h-BN, O_N–O_N, at the measured lattice, charge -1, spin 1/2, about C1 symmetry, nucleus: N with 3 B at 1.40 to 1.45 Å, 2.39 Å from the atom with the most spin
functional: DFT-HSE06
a_iso(¹⁴N): 0.88 MHz
¹⁴N anisotropic hyperfine constant b (A∥ = a + 2b): 1.34 MHz
spin density integrated over the atom's Voronoi cell: 0.024 electrons
PAW-sphere p spin population of the atom: 0.008 electrons

w-AlN, Li_Al–H_i, charge 0, spin 1/2, about Cs symmetry, nucleus: N with 3 Al at 1.89 to 1.93 Å and 1 Li at 2.10 Å, with the most spin
functional: r²SCAN on HSE06 geometries
remark: in a test radical the isotropic part was over 25% off the all-electron value
a_iso(¹⁴N): 39.3 MHz
¹⁴N anisotropic hyperfine constant b (A∥ = a + 2b): 32.7 MHz

wurtzite GaN in P63mc, Fe_Ga–In_Ga, charge +1, spin 2, about Cs symmetry, nucleus: N with 1 Fe at 1.94 Å and 3 Ga at 1.98 to 1.99 Å, 1.94 Å from the atom with the most spin
functional: PBEsol on HSE06 geometries
a_iso(¹⁴N): 4.40 MHz
¹⁴N anisotropic hyperfine constant b (A∥ = a + 2b): -1.03 MHz
¹⁴N nuclear quadrupole coupling constant: 0.60 MHz
spin density integrated over the atom's Voronoi cell: 0.145 electrons

β-Si3N4, Re_Si center, charge 0, spin 1/2, about Cs symmetry, nucleus: N with 2 Si at 1.70 to 1.72 Å and 1 Re at 1.89 Å, 1.89 Å from the atom with the most spin
functional: r²SCAN on HSE06 geometries
remark: in a test radical the isotropic part was over 25% off the all-electron value
a_iso(¹⁴N): -1.75 MHz
¹⁴N anisotropic hyperfine constant b (A∥ = a + 2b): 0.27 MHz